When a N-on-O substitution (N_{O}) (site 2 of 3) in Cs2Al2As2O7 (No. 5) (on 1 of 14 sublattice sites) is calculated with PBEsol+D3, the total spin magnetic moment of the cell is 1 μ_B and the highest spin magnetic moment among all atomic sites is 0.750 μ_B.
When a neutral N vacancy in BN (Fmm2) (24-atom cell) is calculated with DFT (LDA) (remark: doubtful), the total spin magnetic moment of the cell is 0.439 μ_B and the highest spin magnetic moment among all atomic sites is 0.074 μ_B.